MACE-MPA-0 (machine-learned potential) run on L12 Fe₃Pt, neutral Fe-site vacancy (site 1 of 2), in the iron-rich limit, using a cell of 32 atoms finished: defect formation energy = 1.43 eV
PBEsol run on Al1 Cu1 Ir1 (Pmmm), neutral Ir-site vacancy, 24-site supercell, all Δμ = 0 relative to the elemental phases finished: defect formation energy = 2.29 eV
r2SCAN run on ZrTi2GeO8 (Pm), neutral O vacancy (site 7 of 8), 24-atom cell, from the pure elements finished: defect formation energy = 6.19 eV
SevenNet-0 (machine-learned potential) run on As1 Ga1 In2 P2 (P3m1), neutral In-site vacancy (next to 4 P), 24-site supercell, all Δμ = 0 relative to the elemental phases finished: defect formation energy = 2.58 eV
PBE+D3(BJ) run on SnPtS2Se2 (P3m1), neutral Sn-on-S antisite (site 1 of 2), 24-atom cell, from the pure elements finished: defect formation energy = 1.68 eV
PET-OMat-S (machine-learned potential) run on Cu3VSe4 (P-43m), neutral V vacancy, 32-atom cell, from the pure elements finished: defect formation energy = 4.55 eV
PBE run on Ga3 O6 Sc1 (Cm), neutral Ga-site vacancy (site 1 of 3), 30-site supercell, all Δμ = 0 relative to the elemental phases finished: defect formation energy = 8.34 eV
PBE+D3(BJ) run on Hf2S3Se (P3m1), neutral S interstitial, 24-atom cell, from the pure elements finished: defect formation energy = 1.22 eV
SevenNet-l3i5 (machine-learned potential) run on Al3 Ga2 In1 N6 (P3m1), neutral Ga-site vacancy (site 1 of 2), 36-site supercell, all Δμ = 0 relative to the elemental phases finished: defect formation energy = 6.81 eV
PBE run on Ga2 Ni1 S4, neutral Ga-site vacancy in a sheet, 28-site supercell, all Δμ = 0 relative to the elemental phases finished: defect formation energy = 2.66 eV
PW91 run on delta-HfN, neutral N interstitial, in the nitrogen-rich limit, using a cell of 32 atoms (remark: doubtful: it includes the strain energy of another functional's geometry) finished: defect formation energy = 2.77 eV
r2SCAN+SOC run on TaSTe (I-4m2), neutral Ta vacancy, 24-atom cell, from the pure elements (remark: doubtful: it includes the strain energy of another functional's geometry) finished: defect formation energy = 2.27 eV
MACE-MPA-0 (machine-learned potential) run on infinite-layer CaCuO₂, neutral O-site vacancy, 32-site supercell, all Δμ = 0 relative to the elemental phases finished: defect formation energy = 2.50 eV
PBEsol run on C1 Hf2 N1 (R-3m), neutral C antisite on the N site, 28-site supercell, all Δμ = 0 relative to the elemental phases finished: defect formation energy = 1.93 eV
PET-OMAD-S+D3(BJ) (machine-learned potential) run on Ga1 In2 N3 (Pm), neutral N-site vacancy (site 4 of 6), 24-site supercell, all Δμ = 0 relative to the elemental phases finished: defect formation energy = 1.77 eV
PBEsol run on B1 Be2 Cs1 F2 O3 (R32), neutral B-site vacancy, 36-site supercell, all Δμ = 0 relative to the elemental phases (remark: doubtful: it includes the strain energy of another functional's geometry) finished: defect formation energy = 11.80 eV